DFT results

At the RPBE//rev-vdW-DF2 level, the reaction Cu(hfac)(vtms)(g) + 3 Al(CH3CH(CH2)CH3)3(g) → CuAl2(s) + Al(CH3CH(CH2)CH3)2(hfac)(g) + vtms(g) + 7/2 CH3CH(CH3)CH3(g) + 7/2 CH3C(CH2)CH3(g) (hfac: hexafluoroacetylacetonate, vtms: vinyltrimethylsilane, SiC5H12) (remark: this method missed its lab check, putting depositions too far uphill) shows a ZPE-uncorrected reaction energy (electronic energies only) of -3.47 eV, a thermodynamic driving force as ΔG of reaction at 200 °C, each gas at 1 bar of -7.23 eV, a thermodynamic driving force as ΔG of reaction at 300 °C, each gas at 1 bar of -7.97 eV and a thermodynamic driving force as ΔG of reaction at 400 °C, each gas at 1 bar of -8.69 eV. At the r2SCAN + T-matrix and Boltzmann transport level, a P dopant on an O site (P_O) in baddeleyite-type HfO2 (3-fold O site, q = +5, relaxed to an off-site P_i–V_O-like geometry, no phonon–carrier scattering, defect density 1e20 cm⁻³) (remark: this method missed its lab check on dopants that give free carriers; the defect's scattering is probably a little low; the host's anharmonic force constants fit less well than usual) shows a mean inverse phonon lifetime at 1.5 THz from defect-induced force-constant changes alone of 17 ns⁻¹, a mean inverse phonon lifetime at 2 THz from defect-induced force-constant changes alone of 58 ns⁻¹, a mean inverse phonon lifetime at 3 THz from defect-induced force-constant changes alone of 140 ns⁻¹, a mean inverse phonon lifetime at 4 THz from defect-induced force-constant changes alone of 160 ns⁻¹, a mean inverse phonon lifetime at 6 THz from defect-induced force-constant changes alone of 190 ns⁻¹ and a mean inverse phonon lifetime at 8 THz from defect-induced force-constant changes alone of 210 ns⁻¹. At the PBEsol on r2SCAN geometries level, W on Ti's site in Ti2AlN (P63/mmc) (remark: not checked against measurements) shows a solution energy of W relative to bulk W and bulk Ti of 1.88 eV. At the r2SCAN+rVV10//rev-vdW-DF2 level, O* on Mo(110) with 1.1 pre-adsorbed C6H6* per nm² (slab area 1.75 × 10⁻¹⁴ cm² per cell) (remark: the same calculation in rev-vdW-DF2 missed its lab check on clean surfaces) shows a formation energy ΔE_f with respect to gaseous H2O and H2 of -1.96 eV.